## clean Al(111), N atom (bonded to 2 C and Ti; one of 2 alike) of intact adsorbed Ti(NMe2)4, at a coverage of 0.91/nm²
r2SCAN ΔSCF on r2SCAN+rVV10 geometries results
remark: not checked against measurements; partly dissociated, with a bond stretched by over 18%; the hole is probably overscreened in this small cell
N 1s BE shift vs. N bonded to 2 C and Ti in Ti(NMe2)4(g) (adsorbate-free surface WF added): -0.41 eV
final-state (screening) part of the N 1s shift (relative to N bonded to 2 C and Ti in gaseous Ti(NMe2)4, after adding the adsorbate-free surface's work function): -1.96 eV

## pseudomorphic Al0.25Ga0.75N on GaN(0001), N atom (bonded to 1 H at 1.01 Å, 1 Al at 1.91 Å and 2 Ga at 1.97 Å; bonded to the added H; 1.3 Å into the Al0.25Ga0.75N from the interface at the N face (000-1) of GaN) at interstitial H (charge +1; 2.3 Å into the Al0.25Ga0.75N from the interface at the N face (000-1) of GaN) in a stack
HSE06 ΔSCF results
remark: atoms' shifts narrowly missed their lab check; one small model of the interface; the alloy is an ordered stand-in; includes this model's interface dipole
N 1s XPS peak shift towards higher binding energy from the mean peak position inside defect-free GaN: 1.21 eV